Calculated properties

Q: What does HSE06 give for Ca3BaSbTe2Cl (Immm) (remark: doubtful: the cell and its end members may not have kept one structure)?
A: The formation energy referenced to the I4/mmm phases of Ba4SbTe2Cl and Ca4SbTe2Cl is 30.33 meV/atom.

Task: estimate the AM05 result for Ba2Ca2SbTe2Cl (I4/mmm) (remark: doubtful: the cell and its end members may not have kept one structure).
Answer: formation energy referenced to the I4/mmm phases of Ba4SbTe2Cl and Ca4SbTe2Cl 45.97 meV/atom